DFT results

Task: estimate the optPBE-vdW result for BaGa (No. 2).
Answer: calculated VBM–CBM gap 0.0 eV

Q: What does PBEsol give for Ta3N5 (Cmcm) (-1.5% uniaxial strain along [001])?
A: The strain energy is 3.124 meV per atom and the uniaxial tensile stress (negative in compression) is -5.166 GPa.